ε-W2C, B-on-C substitution (site 1 of 2), 1 in every 9 substituted by PET-OMat-S (machine-learned potential) → ΔE_sub -0.07 eV
Ga2AlN2P [Cm], Zn substituting for Ga (site 2 of 4), 1 in 8 by LDA (remark: doubtful: it includes the strain energy of another functional's geometry) → ΔE_sub 0.37 eV
MnFePtNi5 [Immm], Cu substituting for Pt, 1 in 4 by MACE-MPA-0 (machine-learned potential) → ΔE_sub 0.69 eV
monteponite (CdO), Li-on-Cd substitution, 1 in every 16 substituted by MACE-MPA-0 (machine-learned potential) → ΔE_sub -0.72 eV
CdMg2ZnO4 [Amm2, No. 38], In-on-Zn substitution, 1 in every 4 substituted by PBEsol → ΔE_sub 0.40 eV
K2NaCl3 [P-3m1, No. 164], Cs-on-K substitution, 1 in every 8 substituted by SevenNet-l3i5+D3(BJ) (machine-learned potential) → ΔE_sub 0.31 eV
rutile TiO2 [P4_2/mnm, No. 136], Nb-on-Ti substitution, 1 in every 8 substituted by AM05 (remark: doubtful: it includes the strain energy of another functional's geometry) → ΔE_sub 1.20 eV
In [Fm-3m, No. 225], substitutional Sb, 1 in every 27 substituted by PBE → ΔE_sub 0.04 eV
trigonal SbI3, As-on-Sb substitution, 1 in every 8 substituted by r²SCAN+D3(BJ) → ΔE_sub 0.76 eV
NbMoN2 [P-6m2, No. 187], W-on-Mo substitution, 1 in every 9 substituted by r2SCAN → ΔE_sub 0.37 eV
SnGeSe2 [Pmn2_1, No. 31], Br-on-Se substitution (next to 3 Ge), 1 in every 16 substituted by LDA (remark: doubtful) → ΔE_sub -0.14 eV
CdGa2GeN4 [I-4], In substituting for Cd, under +1.5% of biaxial strain in the (001) plane, 1 in 4 by PET-OMat-S (machine-learned potential) → ΔE_sub -0.31 eV